DFT results

compound & space group & system & functional & remark & total magnetic moment in charge state +1 [μ_B] \\
\hline
HfO$_2$ (hafnium oxide) & Pca2$_1$ & Si-on-Hf substitution paired with a La-on-Hf substitution (Si$_{Hf}$–La$_{Hf}$) & HSE06 & the host may rearrange around La_Hf–Si_Hf(+1) & 2 \\